Computed values

According to GGA-PBEsol, InAgY4 [P4/mmm, No. 123] has a DOS within ~0.2 eV of EF of 1.309 states/eV per atom, a G_Hill of 28.19 GPa, a Hill-averaged Young's modulus of 72.38 GPa, a C11 of 80.36 GPa, a C12 of 34.56 GPa and a C13 of 49.04 GPa. According to DFT-LDA, a nickel atom occupying a copper lattice site (next to 4 Cu, 2 Ge and 6 Zn) in Zn5Cu6Ge [P2/m, No. 10] (1 in 12) has a DOS within ~0.4 eV of EF of 0.250 states/eV per atom. At the HISS level, a vanadium atom occupying a niobium lattice site (site 1 of 2) in Nb2HfSi2C5 [Cm, No. 8] (1 in 6) (remark: doubtful: the cell isn't fully relaxed) shows a DOS within ~0.4 eV of EF of 0.224 states/eV per atom. At the DFT-LDA level, CoRu5Nb4 [C2/m, No. 12] shows a DOS within ~0.4 eV of EF of 0.700 states/eV per atom. At the DFT-LDA level, a neutral silicon vacancy defect (site 1 of 2) in Ni3RuSi8 [Fmmm, No. 69] (24-atom cell, from the pure elements) (remark: doubtful: it includes the strain energy of another functional's geometry) shows a defect formation enthalpy ΔHf of 2.3 eV. According to r²SCAN, a neutral iron vacancy defect in Fe4Mo [I4/m, No. 87] (25-atom cell, Mo-rich) (remark: doubtful: it includes the strain energy of another functional's geometry) has a defect formation enthalpy ΔHf of 2.3 eV. According to HSE, AuLaS2 [C2/m, No. 12] has a calculated minimum direct band gap of 2.588 eV. At the GGA-PBEsol level, a film, in (10-10) orientation, of Sn3NiRu2Sc3 (about 13 Å thick (on the ordered crystal's own axes), with Lu for the outermost Sc) shows a work function of 3.8 eV. According to PET-OMat-S (machine-learned potential), the (010) surface of La3Pt4Ge2 [C2/m] (4.3 Å film) has a surface energy σ of 0.9 J/m2. At the r²SCAN level, neutral antisite gallium on the hafnium sublattice (site 2 of 2) in GaHf4AsN2 [P-6m2, No. 187] (32-atom cell) shows a DOS within ~0.4 eV of EF of 0.310 states/eV per atom. At the LDA+U level, LuScV2O8 [I-4] (remark: doubtful: it includes the strain energy of another functional's geometry) shows a formation energy referenced to the I41/a phases of ScVO4 and LuVO4 of 6.241 meV/atom. According to HSE, a film, in (010) orientation, of Mo4Nb (about 9 Å thick ({110} on the underlying cubic axes), with Re for the outermost Mo) has a work function of 4.9 eV. At the r²SCAN level, GaCuTa4 [P4/mcc, No. 124] shows a DOS within ~0.4 eV of EF of 0.688 states/eV per atom. At the vdW-DF3-opt2 level, Ga4AlBN4Bi2 [Cm] shows a DOS within ~0.4 eV of EF of 0.220 states/eV per atom. At the GGA-PBEsol level, a sulfur atom occupying a phosphorus lattice site in Sr4PSe2 [Cmcm, No. 63] (1 in 6) shows an energy of substitution of -1.0 eV. At the r²SCAN level, an ultrathin sheet of Pt3HfS8 [C2/m, No. 12] (2 layers) shows an ionization potential of 6.4 eV. According to r²SCAN, a molybdenum atom occupying a bismuth lattice site in BiPd2Te3 [P-3m1, No. 164] (1 in 6) has an energy of substitution of 3.0 eV. According to HSE, Sr2CuSi [R3m] has a calculated VBM–CBM gap of 0.0 eV. According to PET-MAD-S 1.6 (machine-learned potential), CdPb4S5 [Immm, No. 71] has a formation enthalpy of -0.7 eV per atom. At the GGA-PBEsol level, Cu2ThP2(11-20) [P-3m1, No. 164] (7.9 Å film) shows a conduction band minimum below the vacuum level of 3.4 eV. According to r²SCAN, CdBeSe2(010) [Pna2_1, No. 33] (11.9 Å film) has a calculated VBM–CBM gap of 2.7 eV. At the r2SCAN+rVV10 level, WMnCu6Se8 [P-4m2, No. 115] shows a calculated energy gap between occupied and unoccupied states of 0.000 eV. According to r²SCAN, the neutral gallium self-interstitial in Ga10NiCe2 [I4/mmm, No. 139] (26-atom cell, from the pure elements) (remark: doubtful: the cells may be in different spin or electronic states, so their differences needn't come from the stated change) has a defect formation enthalpy ΔHf of 1.8 eV. According to GGA-PBEsol, TlO4Br(001) [Pnma, No. 62] (11.4 Å film) has a conduction band minimum below the vacuum level of 4.7 eV.